- Nb3Co4Al5 [Pm]: SevenNet-0 (machine-learned potential) G_H 47.60 GPa, Hill-averaged Young's modulus 130.0 GPa, frequency of the highest optical mode at Γ in the computed cell 361.0 cm^-1
- Sr2SbVO6 [Amm2]: PET-OMat-S (machine-learned potential) G_H 32.24 GPa, Hill-averaged Young's modulus 83.91 GPa, frequency of the highest optical mode at Γ in the computed cell 790.0 cm^-1, Poisson's ratio ν_H in the Hill approximation 0.301, longitudinal wave velocity of the polycrystalline aggregate 4.991 km/s, transverse elastic wave velocity in the polycrystal 2.660 km/s
- Sr3LaSi8 [C222]: MACE-MPA-0 (machine-learned potential) G_H 32.90 GPa, Hill-averaged Young's modulus 84.17 GPa, frequency of the highest optical mode at Γ in the computed cell 375.2 cm^-1, energy relative to the composition-weighted average of SrSi2 and LaSi2 in their I41/amd forms 11.59 meV atom⁻¹
- Al4HfZrO10 [Amm2]: MACE-MPA-0 (machine-learned potential) G_H 68.65 GPa, Hill-averaged Young's modulus 180.1 GPa, frequency of the highest optical mode at Γ in the computed cell 821.2 cm^-1, Poisson's ratio ν_H in the Hill approximation 0.312, longitudinal wave velocity of the polycrystalline aggregate 7.165 km/s, transverse elastic wave velocity in the polycrystal 3.745 km/s
- ZnZrO3 [R3c]: rigid-ion Morse (force field) G_H 98.85 GPa, Hill-averaged Young's modulus 250.7 GPa, stiffness matrix element C11 308.8 GPa, stiffness matrix element C12 114.2 GPa, stiffness matrix element C13 123.2 GPa, stiffness matrix element C33 283.6 GPa
- InGa2Al2As5 [R3m]: DFT (PBEsol) G_H 37.19 GPa, Hill-averaged Young's modulus 94.13 GPa, stiffness matrix element C11 122.3 GPa, stiffness matrix element C12 41.59 GPa, stiffness matrix element C13 34.96 GPa
- In3Al2As2Sb3 [Imm2]: DFT (PBE) G_H 24.80 GPa, Hill-averaged Young's modulus 63.03 GPa, Poisson's ratio ν_H in the Hill approximation 0.271, hardness (Vickers, empirical estimate) 3.745 GPa, longitudinal wave velocity of the polycrystalline aggregate 4.019 km/s, transverse elastic wave velocity in the polycrystal 2.254 km/s
- Ti2N2O [Cmc21]: DFT (PBE) G_H 29.65 GPa, Hill-averaged Young's modulus 81.07 GPa
- MgZnSnSiO6 [R3]: MACE-MPA-0 (machine-learned potential) G_H 48.37 GPa, Hill-averaged Young's modulus 125.5 GPa, stiffness matrix element C11 272.8 GPa, stiffness matrix element C12 100.9 GPa, stiffness matrix element C13 21.45 GPa, stiffness matrix element C33 158.2 GPa
- Cs3AgCl4 [Pm-3m]: DFT (PBEsol) G_H 7.26 GPa, Hill-averaged Young's modulus 19.26 GPa, frequency of the highest optical mode at Γ in the computed cell 150.9 cm^-1, Poisson's ratio ν_H in the Hill approximation 0.326, longitudinal wave velocity of the polycrystalline aggregate 2.754 km/s, transverse elastic wave velocity in the polycrystal 1.398 km/s
- ScGa3Al2N6 [Cm]: SevenNet-l3i5+D3(BJ) (machine-learned potential) G_H 79.62 GPa, Hill-averaged Young's modulus 207.6 GPa, Poisson's ratio ν_H in the Hill approximation 0.303
- Sc2InAl2N5 [R3m]: DFT (LDA) G_H 144.3 GPa, Hill-averaged Young's modulus 358.4 GPa, stiffness matrix element C11 447.4 GPa, stiffness matrix element C12 140.1 GPa